Computed values

| crystal | system | theory | remark | result |
|---|---|---|---|---|
| amorphous Ta3N5 | reaction Ta-N + NH3 → Ta-NH2 + H-N of one molecule with one Ta-N bond, at one 2.2 Å bond picked for a low transition state and for a low product, with the attacked Ta bonded to 6 N, and the leaving N to 3 Ta at angles of 94° and 172° to the bond, in the product | r2SCAN+rVV10 | a learned potential made the glass; other bonds change too; the attacked bond doesn't fully break | Bader charge on the attacked Ta atom 2.63 e; QTAIM charge of the leaving N atom -1.47 e; Bader charge on the N atom of the molecule -1.35 e; Bader charge q(H) of the transferred atom 0.38 e |
| amorphous-phase Ta2O5 | reaction Ta-O + HBr → Ta-Br + H-O of one molecule with one Ta-O bond, at one 1.9 Å bond picked for a low transition state and for a low product, with the attacked Ta bonded to 5 O, and the leaving O to 2 Ta at an angle of 147° to the bond, before the molecule comes | r2SCAN+rVV10 | a learned potential made the glass | Bader charge on the attacked Ta atom 2.93 e; QTAIM charge of the leaving O atom -1.17 e |